{"compound": "MgGeN₂", "space_group": "R3m, no. 160", "method": "GGA-PBE", "lowest optical phonon frequency at Γ (imaginary shown as negative) [cm⁻¹]": 152.4}
{"compound": "RuTl2", "space_group": "Fddd", "method": "GGA-PBEsol", "volume per atom [Å3/atom]": 20.3}
{"compound": "wurtzite SiC", "system": "+1.5% (0001) biaxial strain", "method": "PET-MAD-S 1.6 (machine-learned potential)", "energy relative to the unstrained structure [meV/atom]": 7.836, "mean in-plane stress σ∥ (positive = tensile) [GPa]": 7.881}
{"compound": "BAl₂P₂As", "space_group": "P3m1, no. 156", "method": "HSE06 hybrid DFT", "theoretical band gap Eg [eV]": 1.69}